At the r2SCAN+U+rVV10 level, CdI2-type VCl2 (P-3m1) shows a maximum spin polarization of the current over all directions of 0.0 %, a maximal altermagnetic spin-splitting energy of 0.00 eV and an average altermagnetic (AM) splitting of opposite-spin bands of 0.000 eV.

At the r2SCAN+rVV10 level, iridium trioxide (Pnma, orthorhombic) shows a maximum spin polarization of the current over all directions of 0.0 %, a maximal altermagnetic spin-splitting energy of 0.00 eV and an average altermagnetic (AM) splitting of opposite-spin bands of 0.000 eV.

At the r2SCAN+U level, BaMo(PO4)2 (C2/m) shows a maximum spin polarization of the current over all directions of 0.0 %, a maximal altermagnetic spin-splitting energy of 0.00 eV and an average altermagnetic (AM) splitting of opposite-spin bands of 0.000 eV.

At the r2SCAN+rVV10 level, KOsO4 (I41/a) shows a maximum spin polarization of the current over all directions of 0.0 %, a maximal altermagnetic spin-splitting energy of 0.00 eV and an average altermagnetic (AM) splitting of opposite-spin bands of 0.000 eV.

According to r2SCAN+U, nickel tantalate (P2$_{1}$/c, monoclinic) has a maximum spin polarization of the current over all directions of 0.0 %, a maximal altermagnetic spin-splitting energy of 0.00 eV, an average altermagnetic (AM) splitting of opposite-spin bands of 0.000 eV and an altermagnetic (AM) stabilisation energy ΔE = min(E$_{non}$-AM) − min(E$_{AM}$) of -2.0 meV per magnetic atom.

At the r2SCAN+U level, Mn2MoCl6 (Pnnm) shows a maximum spin polarization of the current over all directions of 0.0 %, a maximal altermagnetic spin-splitting energy of 0.00 eV, an average altermagnetic (AM) splitting of opposite-spin bands of 0.000 eV and an altermagnetic (AM) stabilisation energy ΔE = min(E$_{non}$-AM) − min(E$_{AM}$) of -16.4 meV per magnetic atom.

According to r2SCAN+U, RbVF$_{3}$ (Fd-3m, cubic) has a maximum spin polarization of the current over all directions of 0.0 %, a maximal altermagnetic spin-splitting energy of 0.00 eV, an average altermagnetic (AM) splitting of opposite-spin bands of 0.000 eV and an altermagnetic (AM) stabilisation energy ΔE = min(E$_{non}$-AM) − min(E$_{AM}$) of -2.4 meV per magnetic atom.

According to r2SCAN+U, VBr2 (Fd-3m) has a maximum spin polarization of the current over all directions of 0.0 %, a maximal altermagnetic spin-splitting energy of 0.00 eV, an average altermagnetic (AM) splitting of opposite-spin bands of 0.000 eV and an altermagnetic (AM) stabilisation energy ΔE = min(E$_{non}$-AM) − min(E$_{AM}$) of -0.7 meV per magnetic atom.

At the r2SCAN+U level, LiMn$_{2}$O$_{2}$F$_{3}$ (Cmcm, orthorhombic) shows a maximum spin polarization of the current over all directions of 0.0 %, a maximal altermagnetic spin-splitting energy of 0.00 eV, an average altermagnetic (AM) splitting of opposite-spin bands of 0.000 eV and an altermagnetic (AM) stabilisation energy ΔE = min(E$_{non}$-AM) − min(E$_{AM}$) of -38.5 meV per magnetic atom.

According to r2SCAN, ZrFeSi (Pnma, orthorhombic) has a maximum spin polarization of the current over all directions of 0.0 %, a maximal altermagnetic spin-splitting energy of 0.00 eV, an average altermagnetic (AM) splitting of opposite-spin bands of 0.000 eV and an altermagnetic (AM) stabilisation energy ΔE = min(E$_{non}$-AM) − min(E$_{AM}$) of -26.3 meV per magnetic atom.

According to r2SCAN, LuRuO4 (Pca21) has a maximum spin polarization of the current over all directions of 0.0 %, a maximal altermagnetic spin-splitting energy of 0.00 eV, an average altermagnetic (AM) splitting of opposite-spin bands of 0.000 eV and an altermagnetic (AM) stabilisation energy ΔE = min(E$_{non}$-AM) − min(E$_{AM}$) of -1.6 meV per magnetic atom.

At the r2SCAN level, ScFeP (Pnma, orthorhombic) shows a maximum spin polarization of the current over all directions of 0.0 %, a maximal altermagnetic spin-splitting energy of 0.00 eV, an average altermagnetic (AM) splitting of opposite-spin bands of 0.000 eV and an altermagnetic (AM) stabilisation energy ΔE = min(E$_{non}$-AM) − min(E$_{AM}$) of -48.0 meV per magnetic atom.

According to r2SCAN+U, CsBa$_{2}$Cr$_{2}$F$_{11}$ (I4/mmm, tetragonal) has a maximum spin polarization of the current over all directions of 0.0 %, a maximal altermagnetic spin-splitting energy of 0.00 eV and an average altermagnetic (AM) splitting of opposite-spin bands of 0.000 eV.

According to r2SCAN+rVV10, CuCdCl4·4H2O (P-1) has a maximum spin polarization of the current over all directions of 0.0 %, a maximal altermagnetic spin-splitting energy of 0.00 eV and an average altermagnetic (AM) splitting of opposite-spin bands of 0.000 eV.

At the r2SCAN+U level, CrVF5 (C2/c) shows a maximum spin polarization of the current over all directions of 0.0 %, a maximal altermagnetic spin-splitting energy of 0.00 eV, an average altermagnetic (AM) splitting of opposite-spin bands of 0.000 eV and an altermagnetic (AM) stabilisation energy ΔE = min(E$_{non}$-AM) − min(E$_{AM}$) of -6.4 meV per magnetic atom.

According to r2SCAN+rVV10, CsNb$_{2}$I$_{7}$ (Fdd2, orthorhombic) has a maximum spin polarization of the current over all directions of 0.0 %, a maximal altermagnetic spin-splitting energy of 0.00 eV, an average altermagnetic (AM) splitting of opposite-spin bands of 0.000 eV and an altermagnetic (AM) stabilisation energy ΔE = min(E$_{non}$-AM) − min(E$_{AM}$) of -6.8 meV per magnetic atom.

According to r2SCAN+U, Cr$_{2}$TiO$_{5}$ (Cc, monoclinic) has a maximum spin polarization of the current over all directions of 0.0 %, a maximal altermagnetic spin-splitting energy of 0.00 eV, an average altermagnetic (AM) splitting of opposite-spin bands of 0.000 eV and an altermagnetic (AM) stabilisation energy ΔE = min(E$_{non}$-AM) − min(E$_{AM}$) of -5.4 meV per magnetic atom.

According to r2SCAN+U, MgNiP$_{2}$O$_{7}$ (C2, monoclinic) has a maximum spin polarization of the current over all directions of 0.0 %, a maximal altermagnetic spin-splitting energy of 0.00 eV and an average altermagnetic (AM) splitting of opposite-spin bands of 0.000 eV.

At the r2SCAN level, manganese(III) fluoride (R-3c, rhombohedral) shows a maximum spin polarization of the current over all directions of 0.0 %, a maximal altermagnetic spin-splitting energy of 0.00 eV and an average altermagnetic (AM) splitting of opposite-spin bands of 0.000 eV.

At the r2SCAN level, Na$_{2}$Cu$_{2}$Si$_{4}$O$_{11}$ (P-1, triclinic) shows a maximum spin polarization of the current over all directions of 0.0 %, a maximal altermagnetic spin-splitting energy of 0.00 eV and an average altermagnetic (AM) splitting of opposite-spin bands of 0.000 eV.

According to r2SCAN+rVV10, CaFeO(AsO$_{4}$) (C2/c, monoclinic) has a maximum spin polarization of the current over all directions of 0.0 %, a maximal altermagnetic spin-splitting energy of 0.00 eV, an average altermagnetic (AM) splitting of opposite-spin bands of 0.000 eV and an altermagnetic (AM) stabilisation energy ΔE = min(E$_{non}$-AM) − min(E$_{AM}$) of -6.2 meV per magnetic atom.

At the r2SCAN level, wolframite-type MnReO$_{4}$ shows a maximum spin polarization of the current over all directions of 0.0 %, a maximal altermagnetic spin-splitting energy of 0.00 eV and an average altermagnetic (AM) splitting of opposite-spin bands of 0.000 eV.

At the r2SCAN level, VMnP (Pnma, orthorhombic) shows a maximum spin polarization of the current over all directions of 20 %, a maximal altermagnetic spin-splitting energy of 0.41 eV, an average altermagnetic (AM) splitting of opposite-spin bands of 0.080 eV and an altermagnetic (AM) stabilisation energy ΔE = min(E$_{non}$-AM) − min(E$_{AM}$) of 11.1 meV per magnetic atom.

According to r2SCAN, O3-NaCrO2 (R-3m) has a maximum spin polarization of the current over all directions of 0.0 %, a maximal altermagnetic spin-splitting energy of 0.00 eV and an average altermagnetic (AM) splitting of opposite-spin bands of 0.000 eV.